Crystal & Case & Theory & Lattice contribution to the thermal conductivity parallel to a [W/(m K)] & Lattice thermal conductivity along the b axis [W/(m K)] & Lattice thermal conductivity along the c axis [W/(m K)] \\
\hline
triclinic CaSi$_2$O$_5$ & at 300 K & r2SCAN & 4.8 & 8.8 & 6.7 \\